Simulation summary

A top La atom (originally bonded to 9 F) carrying 2 CH3COO (the surface has 2 F fewer) on LaF3(0001) (1.33 nm² cell) was studied in r2SCAN+rVV10, where its Bader charge of the La atom equals 2.38 e, its total Bader charge of the ligands equals -1.52 e, its outward displacement of the La atom equals 0.06 Å, its length of the La atom's shortest bond to the surface equals 2.41 Å and its number of the La atom's remaining bonds to the surface equals 8.

Within r2SCAN, La on Si's site in zinc-blende GeSi (space group F-43m) is found to have a Bader charge of the La atom (defect charge +1) of 1.43 e, a Bader charge of the La atom (defect charge 0) of 1.45 e and a Bader charge of the La atom (defect charge -1) of 1.47 e.

Within r2SCAN, lanthanum incorporated on the aluminum sublattice in monoclinic GaAl₇N₈ (space group No. 8) (chemically ordered alloy, 2a site, 4 N neighbors, mean bond length 1.90 Å) is found to have a Bader charge of the La atom (defect charge 0) of 1.81 e.